First-principles data

At the RPBE level, Ir1 La1 O4(100) [#14] shows an adsorption energy of O by RPBE of 2.78 eV.

At the RPBE level, Ge1 Ni1 Y1(101) [#62] shows an adsorption energy of O by RPBE of -1.674 eV.

According to RPBE, As1 Ni1 Ta1 [#62] (remark: −1.78 eV on another face) has an adsorption energy of O by RPBE of -1.019 eV.

According to RPBE, Ge2 Rh3 Si1 [#1] (remark: +0.48 eV on another face) has an adsorption energy of O by RPBE of 0.25 eV.

At the RPBE level, Al1 Co1 Fe6(11-20) [#166] (slab: large) shows an adsorption energy of O by RPBE of -0.73 eV.

At the RPBE level, NbW5 [Cmmm] shows an adsorption energy of O by RPBE of -1.69 eV and an adsorption energy of C by RPBE of 0.74 eV.

At the RPBE level, the (131) surface of HfTaB3 [Cmcm] shows an adsorption energy of O by RPBE of -2.121 eV.

According to RPBE, Cr1 Cu3 Se4(111) [#215] (remark: relaxed again to a volume 9% larger than its try's) has an adsorption energy of O by RPBE of -0.44 eV, an adsorption energy of OH by RPBE of -0.63 eV and an adsorption energy of O less that of OH by RPBE of 0.19 eV.

According to RPBE, the (0001) surface of MnNb4S8 [P63/mmc] has an adsorption energy of O by RPBE of 1.10 eV, an adsorption energy of CO by RPBE of -0.87 eV and an adsorption energy of O less that of CO by RPBE of 1.97 eV.

At the RPBE level, Pt2 Rb1 Te3(0001) [#166] (remark: relaxed again to a c axis 10% longer than its try's) shows an adsorption energy of O by RPBE of 1.79 eV, an adsorption energy of CO by RPBE of -0.08 eV and an adsorption energy of O less that of CO by RPBE of 1.87 eV.

At the RPBE level, Ge2 Ir1 Y1(103) [#71] shows an adsorption energy of O by RPBE of -1.207 eV.

At the RPBE level, Al1 Mg1 Si1 [#62] (remark: −2.14 eV and −1.89 eV on other faces) shows an adsorption energy of O by RPBE of -2.10 eV.